Simulation summary

| formula | symmetry | case | method | remark | result |
|---|---|---|---|---|---|
| Cu6LuO8 | Fm-3m | - | PBEsol+SOC | - | density of states within about 0.4 eV of the Fermi level 0.453 states/eV per atom |
| Hf5Ga4 | P63/mcm | - | HSE06 | - | density of states within about 0.4 eV of the Fermi level 0.683 states/eV per atom |
| Co2Ir | P-3m1 | +2.4% biaxial strain parallel to (0001) | PBEsol | - | density of states within about 0.4 eV of the Fermi level 1.295 states/eV per atom; largest spin moment on one atom 1.675 μB; energy relative to the unstrained cell 25.00 meV/atom; mean in-plane stress, positive in tension 13.49 GPa |
| ZrTa3C2 | C2/m | on the lattice of TiTa3C2 | PBEsol | - | density of states within about 0.4 eV of the Fermi level 0.487 states/eV per atom |
| CMn2 | C2/m | ++−− spin pattern | HSE06 | - | density of states within about 0.4 eV of the Fermi level 0.253 states/eV per atom; largest spin moment on one atom 2.623 μB |
| Bi4CaSrBa2Ag4 | C2/m | - | r²SCAN+SOC | - | density of states within about 0.4 eV of the Fermi level 0.086 states/eV per atom |
| Co3Fe2Re3 | Pm | - | PBEsol | - | density of states within about 0.4 eV of the Fermi level 1.032 states/eV per atom; largest spin moment on one atom 2.383 μB |
| SrV2O4 | Cmcm | - | PBEsol | - | density of states within about 0.4 eV of the Fermi level 0.522 states/eV per atom; spin polarisation near the Fermi level 70.52 %; shear modulus (Hill average) 89.07 GPa; Young's modulus (Hill average) 214.9 GPa; Poisson's ratio (Hill average) 0.206; longitudinal speed of sound in a polycrystal 6.598 km/s |
| InNi2 | Pnma | uniaxial strain ∥ [001]: +1.5% | GAM | - | density of states within about 0.4 eV of the Fermi level 0.791 states/eV per atom |
| Mn5B2 | C2/c | uniaxial strain ∥ [010]: +3% | HSE12s | doubtful: the result may owe much to the strain of another method's geometry | density of states within about 0.4 eV of the Fermi level 0.324 states/eV per atom; spin polarisation near the Fermi level -31.23 %; largest spin moment on one atom 3.432 μB |
| TiVMn2S8 | P-1 | P-1 order with 33% unlike pairs | rVV10 | doubtful | density of states within about 0.4 eV of the Fermi level 0.416 states/eV per atom; spin polarisation near the Fermi level -38.38 %; largest spin moment on one atom 2.672 μB; energy relative to the P-1 order with 67% unlike pairs -9.921 meV/atom |
| In3Au8Ag | R3m | - | BEEF-vdW | - | density of states within about 0.4 eV of the Fermi level 0.412 states/eV per atom |
| NbSe2 | P63/mmc | - | r²SCAN+D3(BJ) | - | density of states within about 0.4 eV of the Fermi level 0.599 states/eV per atom |
| RuZrSi | Pnma | - | SOGGA | - | density of states within about 0.4 eV of the Fermi level 0.542 states/eV per atom |
| Ga4Al2N3AsP2 | R3 | +2.4% biaxial strain in the (0001) plane, other dimensions held | rMS-RPBEl | - | density of states within about 0.4 eV of the Fermi level 0.074 states/eV per atom |
| AlZn3La12 | P4/mmm | - | r²SCAN+SOC | - | density of states within about 0.4 eV of the Fermi level 1.197 states/eV per atom |
| CrIn2TeO8 | Cmmm | - | SOGGA11 | - | density of states within about 0.4 eV of the Fermi level 0.198 states/eV per atom; spin polarisation near the Fermi level 97.94 %; largest spin moment on one atom 1.995 μB |
| Co8TiY3 | R3m | at 2.5 GPa | OFR2 | doubtful: the average over energy may be far from the value at the Fermi level itself, and can even change the other way | density of states within about 0.4 eV of the Fermi level 1.035 states/eV per atom |
| AuCu5Co4Hf6 | Amm2 | at 8 GPa | PBEsol | - | density of states within about 0.4 eV of the Fermi level 0.714 states/eV per atom |
| Ru2V2Ti2TaZr | P-4m2 | - | HSEsol | - | density of states within about 0.4 eV of the Fermi level 0.463 states/eV per atom; largest spin moment on one atom 2.315 μB |
| CuFeSi | Cmcm | at 16 GPa | HISS | - | density of states within about 0.4 eV of the Fermi level 0.186 states/eV per atom; largest spin moment on one atom 2.572 μB |
| MoWNb2Se8 | Pmm2 | - | r²SCAN+D3(BJ) | - | density of states within about 0.4 eV of the Fermi level 0.379 states/eV per atom |
| ReWTe4 | Pmmn | - | r²SCAN+rVV10 | - | density of states within about 0.4 eV of the Fermi level 0.320 states/eV per atom |
| SnFe2 | P-3m1 | ferromagnetic | HSE06 | - | density of states within about 0.4 eV of the Fermi level 0.328 states/eV per atom; spin polarisation near the Fermi level -44.94 %; largest spin moment on one atom 3.052 μB |